Calculated properties

Task: estimate the r²SCAN result for Na₂O₆TeTi [R3, rhombohedral].
Answer: mean linear thermal expansion at 300 K in the full quasi-harmonic approximation by r2SCAN 14.5 10⁻⁶/K and share of the positive part of the expansion at 300 K that modes with a negative Grüneisen parameter cancel, by r2SCAN 0.0 %

Q: What does r2SCAN, fully quasi-harmonic give for RuOsIr2 [R-3]?
A: The mean linear thermal expansion at 300 K in the full quasi-harmonic approximation by r2SCAN is 6.7 10⁻⁶/K.

Task: estimate the r2SCAN, fully quasi-harmonic result for LuPtScZn [P4/nmm, tetragonal].
Answer: mean linear thermal expansion at 300 K in the full quasi-harmonic approximation by r2SCAN 14.3 10⁻⁶/K